Calculated properties

With PBEsol, we obtain for the (001) face of Hf-Ag-Zn compound HfAgZn (space group P4/nmm, No. 129) (10.7 Å film) a surface energy of 2.5 J/m².
With SOGGA, we obtain for Ag substituting for Mg in MgHf2C (space group P63/mmc) (1 in 8) a density of states within about 0.4 eV of the Fermi level of 0.642 states/eV per atom.
With PET-MAD-S 1.6 (machine-learned potential), we obtain for Sc2Ti2CBi2 (space group I4/mmm, No. 139) (remark: without LO-TO splitting) a top optical phonon of 575 cm⁻¹.
With HSE06, we obtain for the (101) face of La-Ag-In compound La5AgIn4 (space group P4/mmm, No. 123) (10.9 Å film) (remark: doubtful: it includes the strain energy of another functional's geometry) a surface energy of 1.1 J/m².
With PBEsol, we obtain for ordered In0.6Ga0.4Te (space group C2/m, No. 12) an energy of formation of -0.3 eV per atom.
With PBEsol, we obtain for B2 PdCu (remark: doubtful: the average over energy may be far from the value at the Fermi level itself, and can even change the other way) a density of states within about 0.4 eV of the Fermi level of 1.169 states/eV per atom.
With MS1, we obtain for lanthanum substituting for titanium (La_Ti) in C15 TiCr2 (1 in 8) a density of states within about 0.4 eV of the Fermi level of 0.761 states/eV per atom.
Calculations on Hg8Zn4Se6Te3S3 (space group Cm, No. 8) with r²SCAN yield a mean distance from Te to its 4 nearest neighbours of 2.771 Å and a mean distance from S to its 4 nearest neighbours of 2.554 Å.
With HSE06, we obtain for KInS (space group Cmcm) a theoretical band gap of 0.0 eV.
Calculations on a neutral calcium vacancy defect (Vac_Ca) in calcium scandium rhodium phosphide Ca2ScRh7P3 (space group I-4m2, No. 119) (26-atom cell) with HSE06 yield a density of states within about 0.4 eV of the Fermi level of 0.444 states/eV per atom.
Calculations on the (100) face of potassium silver telluride KAg3Te2 (space group C2/m, No. 12) (15.7 Å film) with HSE06 yield an electron affinity of 3.4 eV.
With PBEsol, we obtain for gold substituting for zinc (Au_Zn) (site 2 of 2) in cadmium zinc sulfide CdZn2S3 (space group P63mc, No. 186) (1 in 16) a substitution energy of 2.6 eV.
With r2SCAN+D3(BJ), we obtain for ordered Ta0.5Nb0.5S2 (space group P2/m, No. 10) a density of states within about 0.4 eV of the Fermi level of 0.488 states/eV per atom and an energy of mixing from TaS2 and NbS2 in the R-3m structure of -3.321 meV/atom.
With PBEsol, we obtain for Ag6Ga4Al2Se9S3 (space group P1, No. 1) a hole mass (harmonic mean over directions) of 0.258 m_e and an energy of mixing from Ag3Ga2AlSe6 and Ag3Ga2AlS6 in the I-4 structure of 2.462 meV/atom.
Calculations on the Mn-Co-Al compound MnCo3Al4 (space group P4/mmm, No. 123) with r²SCAN (remark: doubtful: it includes the strain energy of another functional's geometry) yield an energy of formation of -0.5 eV per atom.
Calculations on rhenium substituting for silicon (Re_Si) in pentaniobium trisilicide (space group P63/mcm, No. 193) (1 in 12) with HSE06 yield a density of states within about 0.4 eV of the Fermi level of 0.438 states/eV per atom.